* CdZnTe2 in P3m1, +1.6% biaxial strain in the (0001) plane: DFT-PBE me* 0.06 m_e
* InGaAl₂N₄ in #187, external pressure of 8 GPa: DFT (r2SCAN) me* 0.21 m_e